{"compound": "C₁₇H₁₅BrO", "space_group": "No. 5", "method": "r2SCAN+rVV10", "distance to the next valence band [eV]": 0.01}